Calculated properties

Compound & Symmetry & Theory & Electronic band gap at the r2SCAN level without SOC [eV] & experimental value \\
\hline
C24H20Br2O6 & P-1 & DFT-r2SCAN & 1.87 & - \\
triclinic C$_{13}$H$_{16}$N$_2$O$_3$Pd & P-1 & DFT-r2SCAN & 3.04 & - \\
monoclinic ZrCu$_2$Sr$_2$Se$_5$ & C2/m & DFT-r2SCAN & 0.16 & - \\
C32H16GeI2N8 & P-1 & DFT-r2SCAN & 1.17 & - \\
orthorhombic Bi$_2$CdCaSr & Cmc2$_1$ & DFT-r2SCAN & 0.37 & - \\
monoclinic Ga$_{11}$BiBa$_2$O$_{20}$ & Cm & DFT-r2SCAN & 3.88 & - \\
C4H12N10O8 & P-1 & DFT-r2SCAN & 1.80 & - \\
FeAsS & P21/c & DFT-r2SCAN & 0.83 & band gap = 0.78 eV \\
monoclinic AgNa$_5$F$_6$ & C2/m & DFT-r2SCAN & 3.29 & - \\
orthorhombic Rb$_2$Te$_2$O$_7$ & Pbam & DFT-r2SCAN & 1.55 & - \\
cubic U$_3$CaK$_4$S$_{12}$ & Im-3m & DFT-r2SCAN & 0.62 & - \\
rhombohedral Na$_2$SnO$_6$H$_6$ & R-3 & DFT-r2SCAN & 4.25 & - \\